DFT results

crystal, symmetry, method, formation enthalpy [eV per atom]
HfSc4CN4, R-3m, r²SCAN, -1.81
Sn2NiLa, Cmcm, r²SCAN, -0.69